At the OFR2 level, ScTa5 (Cm) (at 1 GPa) shows a density of electronic states g(E) within roughly 0.2 eV on either side of the Fermi level of 1.027 states/eV per atom.
According to HSE06, an atomically thin sheet of tungsten(IV) sulfide (+1% biaxial strain in its plane) has an E_vac − E_CBM of 4.2 eV.
At the HSE06+D3(BJ) level, ordered ZrI2.5Br0.5 (Amm2) shows a conduction-band effective mass of 0.79 m₀.
According to AM05, Ta6FeP2 (P-62m) has a heat of formation of -0.5 eV per atom.
According to PBEsol, RuNi3Cu3Al (R3m) has a density of electronic states g(E) within roughly 0.2 eV on either side of the Fermi level of 0.935 states/eV per atom.
According to LMBJ, Na2HgSnSSe3 (Cm) has a conduction-band effective mass of 0.27 m₀.
At the PBEsol level, FePSe (P2_1/c) shows an atomic volume of 14 Å^3/atom.
According to HSEsol, an atomically thin sheet of HfZrS2Te2 has a theoretical bandgap energy of 0.0 eV.
According to MS-PBEl, Cd4ZnSeTe4 (Cm) has a theoretical E_g (direct) of 0.929 eV.
According to vdW-DF-C09, CuAl2S3I (Cm) has a theoretical E_g (direct) of 1.710 eV.
At the PBEsol level, vanadium(IV) oxide (Pbcn) (remark: doubtful: two programs disagree under PBEsol) shows a largest single-site spin moment (m_max) of 1.065 Bohr magnetons.
At the PBEsol level, MgCd2ZnTe4 (R3m) shows an atomic volume of 32 Å^3/atom.
According to r²SCAN, Cd3PbTe4 (P-43m) has a Voigt-Reuss-Hill Poisson ratio ν_VRH of 0.447, a speed of sound (longitudinal, polycrystalline) of 2.689 km s⁻¹, an aggregate shear-wave velocity V_S of 0.831 km s⁻¹ and a Debye temperature from elastic constants of 83.60 K.
At the r²SCAN level, Ba2Ga2O5 (Ima2) (on the lattice of Ba2In2O5) shows a 50th-percentile optical transition energy of 7.128 eV.
At the PBEsol level, CaCoIn2 (Cmcm) shows a theoretical bandgap energy of 0.0 eV.
According to r2SCAN+D3(BJ), 1T-vanadium(IV) selenide (P-3m1) (at 0.5 GPa) has an atomic volume of 20 Å^3/atom.